orthorhombic Sn2Nb2ZrTa3 (Pmm2) by PBEsol → cell volume per atom 18.7 Å3/atom